Simulation summary

[HSE06] wurtzite GaN (P63mc), Fe on Ga's site next to interstitial N, charge 0, spin 2, about Cs symmetry, nucleus: Ga with 4 N at 1.92 to 1.93 Å, 3.34 Å from the atom with the most spin, mean of 2 alike (remark: the isotropic part lacks core polarization): gallium-69 contact hyperfine constant = 10.0 MHz, dipolar hyperfine coupling T(⁶⁹Ga) (A∥ = A_iso + 2T) = 1.20 MHz
[DD-PBE0 on HSE06 geometries] beta-gallium oxide (C2/m), Li replacing Ga, charge +1, spin 3/2, on the Ga site with 4 O at a mean 1.84 Å, about Cs symmetry, nucleus: Ga with 6 O at 1.93 to 2.06 Å, 4.39 Å from the atom with the most spin, mean of 2 alike (remark: the ground state is unsure; the isotropic part lacks core polarization): gallium-69 contact hyperfine constant = -18.9 MHz, dipolar hyperfine coupling T(⁶⁹Ga) (A∥ = A_iso + 2T) = -0.21 MHz